DFT results

When ZrMo5N6 (space group C2/m) is calculated with PET-OMAD-S (machine-learned potential), the bulk modulus is 322 GPa. When Ag3Zn (space group R-3m) is calculated with GGA-PBEsol, the bulk modulus is 116 GPa. When In5Ga2Sb7 (space group R3m) is calculated with MACE-MPA-0 (machine-learned potential), the bulk modulus is 43 GPa. When NaNbO2 (space group P63/mmc) is calculated with GGA-PBE, the bulk modulus is 148 GPa.